Simulation summary

At the r²SCAN level, the Cu_Mg defect in MgO4V2 (I41/amd, #141) (1 of 4 replaced) (remark: not the ground state) shows an electronic DOS in a window of about ±0.4 eV centered on the Fermi energy of 0.508 states/eV per atom, a spin polarization near the Fermi level of 99.50 %, a net magnetic moment of the simulation cell (spin only) of 15 μ_B and a maximum site-projected spin moment of 1.560 μ_B.

At the r²SCAN level, Fe substituting for Pt in TaPtCuZn (F-43m) (1 in 8) shows an electronic DOS in a window of about ±0.4 eV centered on the Fermi energy of 0.465 states/eV per atom.

According to r²SCAN+rVV10, a neutral Ni vacancy in Ni2SnSb (P-6m2) (32-atom cell) has an electronic DOS in a window of about ±0.4 eV centered on the Fermi energy of 0.466 states/eV per atom.

At the HSE level, the Ca_Sr defect in AgO6Sr2W (C2/m, #12) (1 of 6 replaced) (remark: doubtful: the cells may differ in a second way, such as a distortion that only some of them made, so their differences needn't come from the stated change) shows an electronic DOS in a window of about ±0.4 eV centered on the Fermi energy of 0.151 states/eV per atom.

According to HSE06+D3(BJ), 4Hb-S2Ta (P63/mmc, #194) has an electronic DOS in a window of about ±0.4 eV centered on the Fermi energy of 0.433 states/eV per atom.

According to r²SCAN, a neutral Co-on-B antisite in Co8NiB2Si4 (I-42m) (30-atom cell) has an electronic DOS in a window of about ±0.4 eV centered on the Fermi energy of 0.477 states/eV per atom, a spin polarization near the Fermi level of -34.23 %, a net magnetic moment of the simulation cell (spin only) of 17.41 μ_B and a maximum site-projected spin moment of 1.901 μ_B.

According to HSE, the As_N defect (3-fold site) in hexagonal N3W2 (1 of 24 replaced) has an electronic DOS in a window of about ±0.4 eV centered on the Fermi energy of 0.218 states/eV per atom.

At the v2-sregTM level, CuMoNb2 (P4/mmm, #123) shows an electronic DOS in a window of about ±0.4 eV centered on the Fermi energy of 0.763 states/eV per atom.

At the GGA-PBEsol level, the neutral Cu_i defect in AlCuMg14 (P-6m2, #187) (48 atoms per supercell) (remark: doubtful) shows an electronic DOS in a window of about ±0.4 eV centered on the Fermi energy of 0.354 states/eV per atom.

According to HSE, Ni2Se3 (0001) (R-3c, #167) (d_slab = 13.0 Å) has an electronic DOS in a window of about ±0.4 eV centered on the Fermi energy of 0.415 states/eV per atom.

At the r²SCAN level, a neutral La-on-Pd antisite (site 1 of 3) in La2Pd4Zn3In (P-4m2) (30-atom cell) shows an electronic DOS in a window of about ±0.4 eV centered on the Fermi energy of 0.616 states/eV per atom.

At the GGA-PBEsol level, Si substituting for In in V4InAlC2 (P-6m2) (1 in 4) shows an electronic DOS in a window of about ±0.4 eV centered on the Fermi energy of 0.593 states/eV per atom.